Calculated properties

We ran PET-OMat-S (machine-learned potential) on InAlN2 (space group P3m1, no. 156) (at 4.5 gigapascals) and found that its lowest zone-center optical phonon frequency (negative if imaginary) is 144.9 cm-1. When Pb2HfNbO6 (space group Pmm2) is calculated with DFT-PBEsol, the lowest zone-center optical phonon frequency (negative if imaginary) is -31.97 cm-1. We ran DFT-PBEsol on CaMg2As2 (space group P-3m1, no. 164) (biaxially strained by +0.8% in the (0001) plane) and found that its lowest zone-center optical phonon frequency (negative if imaginary) is 109.3 cm-1 and its mean high-frequency relative permittivity is 9.198. When AgO (space group P42/mmc) (+1.5% biaxial strain in the (001) plane) is calculated with DFT-PBEsol, the lowest zone-center optical phonon frequency (negative if imaginary) is 121.5 cm-1. When PbSi2 (space group I-4m2) (on the lattice of SnSi2) is calculated with DFT-PBE, the lowest zone-center optical phonon frequency (negative if imaginary) is 35.96 cm-1. When PbSnCO (space group P3m1, no. 156) is calculated with rev-vdW-DF2, the lowest zone-center optical phonon frequency (negative if imaginary) is 44.24 cm-1. When a sheet of InGaTe2 is calculated with PBE+D3(BJ), the lowest zone-center optical phonon frequency (negative if imaginary) is 36.07 cm-1. When Ag5As (space group R32, no. 155) is calculated with SevenNet-l3i5 (machine-learned potential), the lowest zone-center optical phonon frequency (negative if imaginary) is 34.74 cm-1. When InSbPAs (space group Pmm2, no. 25) is calculated with MACE-MPA-0 (machine-learned potential), the lowest zone-center optical phonon frequency (negative if imaginary) is -119.0 cm-1. When Ga7P6As (space group R3m, no. 160) is calculated with GFN1-xTB (tight binding), the lowest zone-center optical phonon frequency (negative if imaginary) is 36.90 cm-1. We ran DFT-PBE on wurtzite InP (space group P63mc) (-0.8% uniaxial strain along [1-100]) and found that its lowest zone-center optical phonon frequency (negative if imaginary) is 46.72 cm-1. When Al2PAs (space group P-4m2, no. 115) is calculated with PET-OMAD-S (machine-learned potential), the lowest zone-center optical phonon frequency (negative if imaginary) is 79.36 cm-1. We ran PET-MAD-S 1.6 (machine-learned potential) on hexagonal silver(I) oxide (space group P-3m1, no. 164) (biaxially strained by +1.5% in the (0001) plane) and found that its lowest zone-center optical phonon frequency (negative if imaginary) is 120.7 cm-1. When ZrTiS4 (space group P-3m1, no. 164) (biaxially strained by +1% in the (0001) plane) is calculated with PBE+D3(BJ), the lowest zone-center optical phonon frequency (negative if imaginary) is 38.05 cm-1. When hcp Al (space group P63/mmc) is calculated with DFT (LDA), the lowest zone-center optical phonon frequency (negative if imaginary) is 143.7 cm-1. We ran DFT-PBE on cubic SrTiO3 (space group Pm-3m) (+2% uniaxial strain along [001]) and found that its lowest zone-center optical phonon frequency (negative if imaginary) is -207.6 cm-1. When YScAlN3 (space group P3m1, no. 156) is calculated with SevenNet-0+D3(BJ) (machine-learned potential), the lowest zone-center optical phonon frequency (negative if imaginary) is 151.2 cm-1. When Ga2AlNAs2 (space group I-4m2, no. 119) is calculated with DFT (LDA), the lowest zone-center optical phonon frequency (negative if imaginary) is 72.02 cm-1. When InScO3 (space group P2/m) is calculated with SevenNet-0 (machine-learned potential), the lowest zone-center optical phonon frequency (negative if imaginary) is -35.58 cm-1. When Sc2InN3 (space group P-3m1) is calculated with SevenNet-0 (machine-learned potential), the lowest zone-center optical phonon frequency (negative if imaginary) is 123.5 cm-1. We ran DFT-PBEsol on cubic perovskite PTO and found that its lowest zone-center optical phonon frequency (negative if imaginary) is -147.0 cm-1, its mean high-frequency relative permittivity is 8.634, its direction-averaged n(0) is 2.938 and its optical anisotropy Δn (n_e − n_o) is 0.000. Experimentally, PbTiO3 (P4mm) has an electronic permittivity of 6.25 and a refractive index of 2.6977 (at 589 nm). When Hf2MoTiO8 (space group P-4m2, no. 115) is calculated with PET-OMat-S (machine-learned potential), the lowest zone-center optical phonon frequency (negative if imaginary) is -174.0 cm-1. We ran DFT-PBE on Y3GaN4 (space group P3m1, no. 156) (at 8 gigapascals) and found that its lowest zone-center optical phonon frequency (negative if imaginary) is 108.1 cm-1. We ran MACE-MPA-0 (machine-learned potential) on Li2CrF6 (space group P42/mnm, no. 136) and found that its lowest zone-center optical phonon frequency (negative if imaginary) is 84.44 cm-1. We ran SevenNet-0 (machine-learned potential) on MnHgSeTe (space group P3m1, no. 156) (remark: not the ground state) and found that its lowest zone-center optical phonon frequency (negative if imaginary) is 27.14 cm-1. When chalcopyrite cadmium germanium arsenide (biaxially strained by -0.75% in the (001) plane) is calculated with MACE-MPA-0 (machine-learned potential), the lowest zone-center optical phonon frequency (negative if imaginary) is 38.22 cm-1. We ran PET-OMAD-S+D3(BJ) (machine-learned potential) on In2AlB3N6 (space group P-6, no. 174) and found that its lowest zone-center optical phonon frequency (negative if imaginary) is -77.79 cm-1. When KCuTiN2 (space group P-4m2, no. 115) (biaxially strained by +0.5% in the (001) plane) is calculated with DFT-PBEsol, the lowest zone-center optical phonon frequency (negative if imaginary) is 90.24 cm-1. We ran rev-vdW-DF2 on CaHfCd2Sn4 (space group P4/mmm) and found that its lowest zone-center optical phonon frequency (negative if imaginary) is 59.43 cm-1. When orthorhombic tridymite (SiO2) (space group C2221) is calculated with DFT-PBEsol, the lowest zone-center optical phonon frequency (negative if imaginary) is 44.94 cm-1, the mean high-frequency relative permittivity is 2.215 and the direction-averaged n(0) is 1.488. When SiO2 (amorphous, fused quartz) is measured, the refractive index is 1.46 (visible). When SiO2 (α-quartz, P3121) is measured, the electronic permittivity is 2.4. We ran SevenNet-l3i5 (machine-learned potential) on Hf2PtCu (space group P4/mmm, no. 123) and found that its lowest zone-center optical phonon frequency (negative if imaginary) is 67.12 cm-1. We ran MACE-MPA-0+D3(BJ) (machine-learned potential) on In4TeSe2S (space group P3m1) and found that its lowest zone-center optical phonon frequency (negative if imaginary) is 17.46 cm-1.